CrCu$_{2}$ (I4/mmm, No. 139); rev-vdW-DF2; near-Fermi-level density of states (DOS, window half-width ≈ 0.4 eV) 0.661 states/eV per atom; largest single-site spin moment (m$_{max}$) 3.030 μB
VMnSe$_{5}$ (P2$_{1}$/m, No. 11); rVV10; near-Fermi-level density of states (DOS, window half-width ≈ 0.4 eV) 0.539 states/eV per atom; degree of spin polarisation around E$_{F}$ 36.26 %; largest single-site spin moment (m$_{max}$) 3.065 μB
MgCd$_{2}$Y$_{3}$Au$_{2}$Ag (Amm2, No. 38), Amm2 ordered phase, 33% dissimilar pairs; TM; near-Fermi-level density of states (DOS, window half-width ≈ 0.4 eV) 0.680 states/eV per atom
HgFe (P4/mmm, No. 123); WC (remark: not the ground state); near-Fermi-level density of states (DOS, window half-width ≈ 0.4 eV) 1.515 states/eV per atom; largest single-site spin moment (m$_{max}$) 2.539 μB; magnetocrystalline anisotropy energy (MAE, easy axis positive) 0.086 meV per atom; magnetocrystalline anisotropy energy density (positive for an easy axis) 0.854 MJ/m³; orbital magnetic moment of the most magnetic element 0.104 μB